Calculations on the reaction Mo(NMe2)4 → C8H23MoN4* + H* (by C-H scission; Mo(NMe2)4 = tetrakis(dimethylamido)molybdenum) at a full inhibitor layer of aniline (bound by aniline → C6H6N* + ½ H2; 2.7 per nm²), less one molecule per cell, on clean W(110) (1.48 nm² surface unit cell, gas-phase pressure of 10 Pa) with transition-state theory on optB88-vdW//r2SCAN+rVV10 (remark: not checked against measurements; an unconfirmed saddle; with estimated vibrations) yield a log10(k_rev/s⁻¹) at 250 °C of 0.6 and a log10 γ (γ = reaction probability per collision) at 250 °C of -6.7.